Calculated properties

* Si0.5Ge0.5(100)-(2×1):Cl (1 Cl per dimer atom), reaction AsH3 → AsH2* + H*, 1.22 nm² cell, gas at 10 Pa: transition-state theory on optB88-vdW//r2SCAN+rVV10 (remark: r2SCAN+rVV10 missed its lab check on sticking probabilities; one random arrangement of the alloy; the product can fall back, so it assumes a further step that takes 1 s; with estimated vibrations) log10 of the net rate per site in s⁻¹, ignoring competing reactions (150 °C) -15.9, log10 of the net rate per site in s⁻¹, ignoring competing reactions (250 °C) -15.0, log10 of the net rate per site in s⁻¹, ignoring competing reactions (350 °C) -14.7, log10 of the net rate per site in s⁻¹, ignoring competing reactions (450 °C) -14.4
* low-cristobalite SiO2(101) (single-silanol coverage: 4.9 nm⁻²), band of the Si-O stretch of OH bonded to Si (mixed with the motion of the slab's own bonds; the lower in wavenumber of 2 such; one mode per cell) at the reacting site after the step O-H* + HfCl4 → O-HfCl3* + HCl, 1.6 nm² cell: rev-vdW-DF2 (remark: not checked against measurements; the product may have lower forms) infrared intensity (per cell, field normal to the surface) 35 km/mol
* gas-phase reaction Hf(MeCp)(OMe)3 → Hf(MeCp)(OMe)2 + OMe: a collision-limit estimate on ωB97M(2)//PBE0-D3(BJ) (remark: not checked against measurements) log10 of an upper bound on the high-pressure rate constant in s⁻¹ (200 °C) -32.1, log10 of an upper bound on the high-pressure rate constant in s⁻¹ (300 °C) -23.1, log10 of an upper bound on the high-pressure rate constant in s⁻¹ (400 °C) -16.8
* gaseous SiMe(NMe2)2, name: bis(dimethylamido)(methyl)silicon: binary-encounter-Bethe (BEB) theory on Hartree-Fock orbitals with an ωB97M-V threshold (remark: not checked against measurements) electron-impact ionization rate coefficient (Maxwellian electrons, kT = 2 eV) 1.2e-15 m³/s, electron-impact ionization rate coefficient (Maxwellian electrons, kT = 3 eV) 6.1e-15 m³/s, electron-impact ionization rate coefficient (Maxwellian electrons, kT = 5 eV) 3.2e-14 m³/s, electron-impact ionization rate coefficient (Maxwellian electrons, kT = 10 eV) 1.5e-13 m³/s
* interstitial fluorine in amorphous indium gallium zinc oxide (In:Ga:Zn = 1:2:1), at a site where it rests at charge -1 as a fluoride ion, with F bonded to Ga at 1.97 Å, Zn at 2.11 Å, In at 2.45 Å, Fermi level at the conduction band minimum, against ½F2: hybrid DFT (HSE06) (remark: a learned potential made the glass; not checked against measurements; one site in one model) formation energy (charge -1) -2.93 eV
* bare Au(111), ordered monolayer of the thiol C12H10S (R-SH → RS* + ½ H2, R = biphenyl-4-yl), 4.58 molecules per nm², 2 per cell: BEEF-vdW on rev-vdW-DF2 geometries (remark: not checked against measurements; without the herringbone reconstruction) work function of the uncoated surface 5.37 eV
* amorphous WO3 slab with a surface OH density of 4.1 per nm², modeling the native oxide on tungsten, reaction MoCl5 → MoCl4* + Cl* at a full inhibitor layer of butylphosphonic acid (bound by BuPO3H2 + OH* → PC4H10O3* + H2O; 1.4 per nm²), 1.46 nm² cell: optB88-vdW//r2SCAN+rVV10 (remark: not checked against measurements; from a constrained structure, not a true saddle; one patch of a glass that a learned potential made) transition-state energy (relative to the separated reactants) -0.67 eV, activation barrier (from the adsorbed state) 0.31 eV, shift of the transition-state energy by the inhibitor (inhibited less uninhibited surface, each at its best site) 0.15 eV
* hydroxylated α-Al2O3(0001) slab bearing 15.3 bridging OH per square nanometer of surface, band of the Si-O stretch of O bonded to two Al and Si (mixed with the skeletal bend at Si bonded to three C and O; one mode per cell) at the reacting site after the step O-H* + SiMe3(NMe2) → O-SiMe3* + HNMe2, 1.4 nm² cell: r2SCAN+rVV10 (remark: such values missed their lab check in r2SCAN+rVV10; the product may have lower forms) harmonic wavenumber 914 cm-1, harmonic wavenumber with D in place of H 888 cm-1
* Ru (ruthenium) (P6_3/mmc, No. 194), H atom adsorption on the (0001) surface, unreconstructed, with the B step (close-packed, with a triangular microfacet), on the vicinal (01-19) surface with terraces 10.5 Å wide on average, between A and B steps in turn, one H per 8.1 Å of step, with H in the terrace's middle, in an hcp hollow, bonded to 3 Ru of the terrace: DFT-PBEsol height above the unrelaxed terrace 1.02 Å, shortest H-Ru distance 1.88 Å
* gas-phase reaction NbF4(NH2) → NbF4 + NH2: a collision-limit estimate on CCSD(T)//PBE0-D3(BJ) (remark: not checked against measurements) log10 of an upper bound on the high-pressure rate constant in s⁻¹ (200 °C) -19.4, log10 of an upper bound on the high-pressure rate constant in s⁻¹ (300 °C) -12.8, log10 of an upper bound on the high-pressure rate constant in s⁻¹ (400 °C) -8.1
* low-density amorphous structure of InGaZnO4 at 5.53 grams per cubic centimetre, O atom (neighbours Zn at 1.91 Å (which has 4 O), Ga at 1.92 Å (5 O), Zn at 2.00 Å (4 O), Ga at 2.09 Å (4 O); 2.44 Å from the defect) at interstitial H (charge -1; as H on metal; nearest metals Ga at 1.6 Å, Zn at 2.0 Å, Ga at 2.6 Å, Zn at 3.1 Å and In at 3.2 Å): LAK ΔSCF on r2SCAN geometries (remark: not checked against measurements; a learned potential made the glass; usually not the lowest form at this charge; without the cell's charged background, about 0.2 eV higher per unit of positive charge) core-level O 1s binding-energy shift (relative to its element's mean in the defect-free film) -0.33 eV
* antipolar Pbca phase of Hf0.5Zr0.5O2 with 6.25% Ge substitution on the cation sublattice, clamped to the polar phase's (001) plane at -2% biaxial strain, in its own lowest orientation, one quasi-random Hf15Zr15Ge2O64 cell: DFT (LDA) (remark: not checked against measurements) theoretical band gap (counting any defect levels) 3.47 eV
* Cu at the Σ3(112)[1-10] symmetric tilt GB in fcc Ir, substituting for Ir, 5.52 solute atoms per nm²: LAK + Landauer transport (remark: the same calculation in r2SCAN missed its lab check on pure metals' clean boundaries; may not be converged) specific resistance added to the clean boundary's 0.272 fΩ m², specific resistance 0.876 fΩ m², mean electron reflection probability 63.3 %, Landauer conductance per area 0.7224 ×10¹⁵ S/m²
* m-ZrO2 (110) slab in vacuum (P21/c, 10 cation layers), bare: r2SCAN+rVV10 (remark: the same calculation in HSE06 missed its lab check; the k-mesh can miss a band edge) ionisation energy (from the bulk band edge, mean of both faces) 6.10 eV
* gas-phase reaction Hf(OtBu)4 + H2S → Hf(OtBu)3(SH) + tBuOH: ωB97M-V//PBE0-D3(BJ) (remark: not checked against measurements; the saddle lies below the separated products; the barrier from the reactants' complex may be much higher) activation enthalpy at 298 K (one step, from separated reactants) 6.1 kJ/mol, Gibbs energy of activation at 298 K and 1 bar (one step, from separated reactants) 66 kJ/mol, Gibbs energy of activation at 500 K and 1 bar (one step, from separated reactants) 107 kJ/mol, Gibbs energy of activation at 700 K and 1 bar (one step, from separated reactants) 148 kJ/mol
* N2 adsorbed on the Mo(110) surface precovered with 23.2 × 10^14 B atoms/cm², 1.12 nm² cell: RPBE//rev-vdW-DF2 (remark: the same calculation in rev-vdW-DF2 missed its lab check on clean surfaces) adsorption energy (negative if bound) 0.67 eV, change in adsorption energy from the clean surface (positive if weaker) 1.45 eV
* monoclinic hafnium oxide (P2_1/c, No. 14), Zr hopping between interstitial positions, path: the lowest for long-range travel along one line, charge +2: hybrid DFT (HSE06) (remark: a rival form or path lies close; not checked against measurements) migration volume (positive if pressure raises the barrier) 10.2 Å³, slope of the migration barrier with tensile biaxial strain in the (001) plane -89 meV/%, slope of the migration barrier with tensile strain under uniaxial stress along [100] -21 meV/%
* single N-for-O substitution in an amorphous oxide with cation composition In:Ga:Zn = 5:1:3, at an O site originally bonded to Zn at 2.06 Å, In at 2.09 Å, In at 2.12 Å, In at 2.46 Å: HISS (remark: a learned potential made the glass; not checked against measurements, and a related check on crystals missed; a single hole may be bound too weakly; one site in one model) effective correlation energy U 0.55 eV
* clean NiAl(110) surface, C atom (bonded to H and 2 C, and to Ni of the surface; one of 4 alike) of intact adsorbed CpH, coverage 1.08 per nm²: r2SCAN ΔSCF on r2SCAN+rVV10 geometries (remark: its lab check passed, but had no case like this) core-level C 1s binding energy (from the Fermi level, calibrated to one measured line) 284.20 eV
* gas-phase dissociative ionization e⁻ + Al(nPr)Cl → Al(nPr)⁺ + Cl + 2 e⁻: PBE0-D3(BJ)//ωB97X-D3(BJ) (remark: not checked against measurements) thermochemical threshold energy at 0 K 10.99 eV
* LuNi4B (P6/mmm, No. 191), r2SCAN structure: r2SCAN with spin–orbit coupling + Boltzmann transport with a constant relaxation time (remark: the same calculation in r2SCAN missed its lab check on Hall coefficients for a constant mean free path; a component's sign depends on the scattering that is assumed; so anisotropic that a polycrystal's value can lie far from the mean) ordinary weak-field Hall coefficient at 295 K (negative if electron-like) (field along a) 1.92 ×10⁻¹⁰ m³/C, ordinary weak-field Hall coefficient at 295 K (negative if electron-like) (field along c) 2.40 ×10⁻¹⁰ m³/C, ordinary weak-field Hall coefficient at 295 K (negative if electron-like) (averaged over directions) 2.08 ×10⁻¹⁰ m³/C
* the gas-phase insertion SiH2I2 + SiCl2 → SiHCl2SiHI2: ωB97X-D3(BJ) activation entropy at 298 K and 1 bar (from separated reactants, singlet path) -172.2 J/(mol K), zero-point contribution to the activation enthalpy (from separated reactants, singlet path) -0.3 kJ/mol
* N + W system (two neutral atoms in free space), lowest electronic state found, head-on collision, by centre-of-mass energy: scalar-relativistic ωB97M-V (remark: not checked against measurements) distance of closest approach (at 300 eV) 0.660 Å, distance of closest approach (at 1000 eV) 0.4592 Å, distance of closest approach (at 3000 eV) 0.3096 Å
* amorphous mixed oxide of indium, gallium and zinc in the atomic proportions 3:1:1, O atom (bonded to 1 In, 1 Ga and 2 Zn; 2.74 Å from the defect) at interstitial H (charge -1; as H on metal; nearest metals In at 1.9 Å, In at 1.9 Å, Ga at 2.7 Å, Zn at 3.0 Å and Zn at 3.0 Å): HSE06 on r2SCAN geometries (remark: such values missed their lab check; a learned potential made the glass; usually not the lowest form at this charge; includes a lasting rearrangement of the glass) quadrupole coupling C_Q of ¹⁷O -2.32 MHz